crystal; symmetry; functional; resistivity times mean free path along worst axis [×10⁻¹⁶ Ω m²]
Ni2Si; #129; r2SCAN meta-GGA; 32.6